Simulation summary

Within r²SCAN+U, Ca3Mo2O7 (Cc) (at 300 K) is found to have a third- to second-order force ratio F3/F2 in percent at classical thermal displacements of 16, a four-phonon percentage of the total scattering rate of heat-carrying phonons of 5 and a percentage contribution of tunneling to thermal conductivity of 13.